Calculations on the reaction N-BCl2* + NH3 → N-BCl(NH2)* + HCl (co-reactant's ligand exchange; following N-H* + BCl3 → N-BCl2* + HCl; the grafted B is bonded to one NH of the surface) on (0001) surface of β-Si3N4 covered by 6.0 NH2 and 6.0 NH per nm² (1.50 nm² cell) with transition-state theory on rev-vdW-DF2//r2SCAN+rVV10 (remark: r2SCAN+rVV10 missed its lab check on barriers; the products lie above the transition state) yield a lg(r/s⁻¹) per free surface site, gas → TS, 1 Torr, 300 °C of 4.4, a lg(r/s⁻¹) per free surface site, gas → TS, 1 Torr, 400 °C of 4.0, a log10(k/s⁻¹) from the adsorbed state at 100 °C of 8.9, a log10(k/s⁻¹) from the adsorbed state at 200 °C of 9.8, a log10(k/s⁻¹) from the adsorbed state at 300 °C of 10.4 and a log10(k/s⁻¹) from the adsorbed state at 400 °C of 10.8.
With ωB97M-V/SMD//B3LYP-D4, we obtain for the intermediate in the aqueous cleavage of the Si-N bond of Si(NHSiH3)3-NH2 (a cluster model of silicon nitride) by HF with acetic acid (3 further explicit waters, etchant at 1 mol/L, its parts already together, associative path; at this point: adduct) a Wiberg bond order between the central Si and the leaving N of 0.46, an IAO net charge q(Si) of the central atom of 1.74 e, a leaving N atom charge (IAO) of -0.77 e and a Wiberg bond order (WBO) of the new silicon–fluorine bond of 0.43.
With GGA-PBEsol, we obtain for hcp Os (20-23)[1-210] symmetric tilt grain boundary (remark: the same calculation in r2SCAN missed its lab check) a GB energy of 2.369 J m⁻².
Calculations on an N dangling bond (backed by three Ga) near the interface of Al2O3 on GaN(0001) (1.1 Å into the GaN from interface 2, the N face, (000-1), of GaN against Al2O3, total charge 0, reaction: among the atoms of N• + H2, a step that breaks N-H and forms N-H) with r²SCAN (remark: one path at one site in one model; not checked against measurements) yield an energy change from the isolated neutral dangling bond and gaseous H2 to the initial state of 0.27 eV, an EFS − E(DB⁰) − E(H2, gas) of 0.27 eV and a ΔE_rxn (separated reactants → separated products) of -0.09 eV.
With harmonic transition-state theory on RPBE//rev-vdW-DF2, we obtain for the reaction Ti(CH3)2* → Ti(CH3)* + CH3* on Si-terminated C49-TiSi2(021) (axes a < c < b) (remark: a bond is so stretched that an adsorbate may be little more than its pieces; the path may not begin at the reactant's pose; DFT didn't follow the whole path) a log10 k_fwd (s⁻¹) at 200 °C of 11.5, a log10 k_fwd (s⁻¹) at 300 °C of 11.8 and a log10 k_fwd (s⁻¹) at 400 °C of 12.0.
With DD-RSH-CAM, we obtain for Hf on Al's site in wurtzite AlN (P63mc) (remark: spin-orbit coupling matters here, and is left out; less sure for a partly filled d or f shell; a charge may not be stable; a lower state may be missing; this method missed its lab check) a double acceptor level (-/2-) above Ev of 6.30 eV and a double acceptor level (-/2-) below Ec of 0.10 eV.
With RPBE//r2SCAN+rVV10, we obtain for the reaction H(g) + H* → H2(g) (abstraction by a radical) at a surface N adatom on H-covered GaN(0001)-2×2 with N adatoms (1.05 nm² cell) (remark: r2SCAN+rVV10 missed its lab check on barriers) an activation barrier relative to the adsorbed state of 0.23 eV, a transition-state energy relative to the separated reactants of 0.28 eV, a reverse barrier height with respect to the products in their adsorbed state of 0.19 eV and an overall barrier height, largest energy difference between any state and a later, higher one, counting desorption of 0.28 eV.
With r2SCAN + transition-state theory, we obtain for interstitial H in non-crystalline In-Zn oxide of metal ratio In:Zn = 5:1 (remark: a learned potential made the glass; the activation energy is too high, to judge by measurements) a SD over samples of the activation energy for defect diffusion (charge +1, 100–400 °C) of 0.16 eV.